Calculated properties

Crystal, Symmetry, Functional, Remark, Energy of mixing from AgCl and AgBr in the P42/mnm structure [meV/atom]
ordered AgBr₀.₂₅Cl₀.₇₅, "Amm2, No. 38", HSEsol, doubtful: it includes the strain energy of another functional's geometry, 1.587